DFT results

Compound & Symmetry & Method & Remark & Result \\
\hline
cubic Na$_3$CaYTe$_4$ & P$\bar{4}$3m & PET-OMat-S (machine-learned potential) & - & bulk modulus B$_0$ 26 GPa \\
orthorhombic CeFeGa$_2$ & Cmcm & HSE06 & doubtful: it relaxed to a cell whose proportions differ from the given one's by over 8% & E$_{form}$ -0.06 eV atom⁻¹ \\